First-principles data

When a wurtzite Al0.86B0.14N(0001) film sandwiched between two Ir(111) electrodes under short-circuit boundary conditions (film 8 cation planes thick, ordered alloy, zigzag chains of the rarer cation, fcc Ir coherently strained to the film, abrupt single-domain model, interface toward which P points) is calculated with r2SCAN+rVV10 (remark: not checked against measurements), the d_int (last cation plane of the film to first plane of the electrode) is 2.41 Å, the Δz_buckling (first electrode layer) is 0.21 Å, the net Bader charge on the half of the electrode adjacent to the interface is -6.51 e/nm², the average net charge on the film's outermost nitrogen atoms from Bader analysis is -2.32 e and the Δz_max of the film's N beyond its outermost cations is -0.03 Å.
When a shorted capacitor of tetragonal (P4mm) PbZr0.5Ti0.5O3 (001) between VN(001) electrodes (17 cation planes thick, ending in PbO, ordered alloy, rock-salt VN strained to fit the film, abrupt single-domain model, at the interface that the polarization points away from) is calculated with r2SCAN+rVV10 (remark: not checked against measurements), the d_int (last cation plane of the film to first plane of the electrode) is 2.75 Å, the Δz_buckling (first electrode layer) is 0.73 Å, the net Bader charge on the half of the electrode adjacent to the interface is 2.92 e/nm², the average net charge on the film's outermost oxygen atoms from Bader analysis is -1.14 e and the Δz_max of the film's O beyond its outermost cations is 0.68 Å.
When a wurtzite Al0.67Sc0.33N(0001) film sandwiched between two Mo(110) electrodes under short-circuit boundary conditions (8 cation planes thick, ordered alloy with zigzag chains of the rarer cation, bcc Mo strained to fit the film, single domain, with 1/3 O added for each outermost cation at its top interface, polarized toward the top interface, at the interface that the polarization points toward) is calculated with r2SCAN+rVV10 (remark: not checked against measurements; an interface reacted), the d_int (last cation plane of the film to first plane of the electrode) is 2.88 Å, the Δz_buckling (first electrode layer) is 0.35 Å, the net Bader charge on the half of the electrode adjacent to the interface is 0.97 e/nm², the average net charge on the film's outermost nitrogen atoms from Bader analysis is -2.15 e, the average net charge on the film's outermost oxygen atoms from Bader analysis is -1.42 e and the Δz_max of the film's N beyond its outermost cations is 1.73 Å.
When a wurtzite-type Zn0.67Mg0.33O(0001) capacitor with N-terminated ZrN(111) electrodes at zero bias (8 cation monolayers, zigzag-chain minority-cation order, rs-ZrN epitaxially strained to the film, abrupt interfaces, single-domain state, values for the interface that P points toward) is calculated with r2SCAN+rVV10 (remark: not checked against measurements; an electrode reconstructed), the d_int (last cation plane of the film to first plane of the electrode) is 2.04 Å, the Δz_buckling (first electrode layer) is 0.00 Å, the net Bader charge on the half of the electrode adjacent to the interface is -3.42 e/nm², the average net charge on the film's outermost oxygen atoms from Bader analysis is -1.41 e and the Δz_max of the film's O beyond its outermost cations is -0.60 Å.
We ran r2SCAN+rVV10 on a shorted PbTiO3-based FeCAP (P4mm phase, (001) orientation) with Fe(001) electrodes (17 cation planes thick, ending in PbO, bcc Fe strained to fit the film, abrupt single-domain model, at the interface that the polarization points toward) (remark: not checked against measurements) and found that its d_int (last cation plane of the film to first plane of the electrode) is 2.29 Å, its Δz_buckling (first electrode layer) is 0.54 Å, its net Bader charge on the half of the electrode adjacent to the interface is 0.86 e/nm², its mean magnetic moment in the electrode's first plane is 2.89 μB, its average net charge on the film's outermost oxygen atoms from Bader analysis is -1.22 e and its Δz_max of the film's O beyond its outermost cations is -0.19 Å.